Simulation summary

acetylacetone (enol) adsorbed on bare monoclinic ZrO2(001), undissociated, 0.93 molecules/nm²; r2SCAN+rVV10 (remark: the surface is metastable, as it has a lower form; at best metastable, as a reacted form is lower in r2SCAN+rVV10; a bond of the surface opens); Bader charge on the adsorbate (net, positive for electron loss) -0.09 e; adsorption-induced change in vacuum level, ΔE_vac -0.84 eV
hydroxylated m-HfO2(-111) (2.3 terminal OH nm⁻², 2.3 bridging OH nm⁻²), reaction O-H* + O-Hf(OtBu)3* → (O)2Hf(OtBu)2* + tBuOH (later ligand exchange; following O-H* + Hf(OtBu)4 → O-Hf(OtBu)3* + tBuOH; the grafted Hf is bonded to two O of the surface), slab model with a 1.31 nm² lateral cell; r2SCAN+rVV10 (remark: the saddle may be that of another motion); zero-point energy difference between transition state and initial state -0.01 eV
O-vacancy defect near the HfO2(100) (orthorhombic)/SiO2 (amorphous) interface, depth 5.8 Å in o-HfO2 (from interface 1), 3-fold Hf-coordinated site; HSE06 (remark: one site in one model; this method missed its lab check); effective Hubbard correlation energy U of the defect at charge +1 0.43 eV; effective Hubbard correlation energy U of the defect at charge 0 1.22 eV; effective Hubbard correlation energy U of the defect at charge -1 0.01 eV
HfZrO4 in Pc, Ti on Hf's site next to interstitial H, polar orthorhombic phase, Hf and Zr in alternate (001) planes, charge -3, spin 1, about C1 symmetry, nucleus: O with 2 Zr at 2.12 to 2.19 Å, 1 Ti at 2.18 Å and 1 Hf at 2.19 Å, 2.18 Å from the atom with the most spin; HSE06; ¹⁷O HFC principal value Aii (lowest in magnitude) 1.49 MHz; intermediate-magnitude principal value of the ¹⁷O hyperfine tensor 2.27 MHz; ¹⁷O A-tensor eigenvalue of largest magnitude 3.45 MHz; core-polarisation term of the isotropic ¹⁷O HFCC 0.19 MHz
non-crystalline InGaZnO4, O atom (of those within 4 Å) whose 1s level changes most at an O vacancy (charge +2); r²SCAN (remark: such values missed their lab check; a learned potential made the glass; some sites include a lasting rearrangement of the glass); ¹⁷O NQCC magnitude abs(C_Q), averaged over the 3 sites where it is bonded to 3 In 5.61 MHz; unsigned ¹⁷O QCC (C_Q), avg. of the 7 O(1 In, 2 Ga) sites 5.34 MHz; mean absolute value of C_Q(O-17) over the 8 sites bonded to 1 In, 1 Ga plus 1 Zn 5.06 MHz
surface reaction Al(CH3)2Cl* → Al(CH3)2* + Cl* over Al-terminated RuAl(100) with a preadsorbed ethylcyclopentadienyl density of 2.5 per nm², slab area 1.61 × 10⁻¹⁴ cm² per cell; harmonic transition-state theory on r2SCAN+rVV10//rev-vdW-DF2 (remark: the same calculation in rev-vdW-DF2 missed its lab check on clean surfaces' barriers; the saddle has no imaginary mode on a rigid slab; the layer rearranges into a higher form than its reference, and a lower one may exist; the search may have missed a lower arrangement of the layer; may be too fast, as any rise to the separated fragments isn't counted); log10 k_fwd (s⁻¹) at 200 °C 6.5; log10 k_fwd (s⁻¹) at 300 °C 7.9; log10 k_fwd (s⁻¹) at 400 °C 8.9
the reaction Ir(acac)(CO)2* → Ir(acac)(CO)* + CO* on Ir(111) precovered with 5.6 CO per nm², 1.61 nm² cell, acac: acetylacetonate; harmonic transition-state theory on RPBE//rev-vdW-DF2 (remark: may be too fast, as any rise to the separated fragments isn't counted); log10 of the reactive sticking coefficient at 300 °C, neglecting site blocking by the layer -14.6
ferroelectric orthorhombic (Pca2_1) Hf0.5Zr0.5O2(111) sandwiched between short-circuited Ir(111) electrodes, 6 cation planes thick, ordered alloy, fcc Ir strained to fit the film, abrupt single-domain model, polarization counted from cubic fluorite, with 1/2 H added for each outermost cation at its top interface, polarized away from the top interface, at the interface that the polarization points away from; r2SCAN+rVV10 (remark: not checked against measurements); areal density of contacts between hafnium in the film and iridium in the electrode 15.5 per nm²; shortest distance from a film hafnium atom to an electrode iridium atom 3.10 Å; avg. contact length, film Hf to electrode Ir 3.53 Å; areal density of contacts between zirconium in the film and iridium in the electrode 8.8 per nm²; shortest distance from a film zirconium atom to an electrode iridium atom 3.26 Å; avg. contact length, film Zr to electrode Ir 3.45 Å